DFT results

According to TASK, interstitial C near the interface of SiO2 on the polar faces of 4H-SiC (model 3) (5.0 Å into the amorphous SiO2 from interface 2, the C face, (000-1), of 4H-SiC against SiO2, bonded to 1 O + 1 Si at charge +2, bonded to 1 O + 2 Si at charge -2) (remark: one site in one model; shallow levels aren't counted; includes a wider rearrangement of the stack) has a lowest-energy charge state throughout the 4H-SiC gap of 0.00 e.